ordered MoTa0.5Nb0.5As3 (Cm) by hybrid DFT (HSE06) (remark: doubtful: it includes the strain energy of another functional's geometry) => ΔE_mix vs. C2/m MoNbAs3 and C2/m MoTaAs3 -0.073 meV atom⁻¹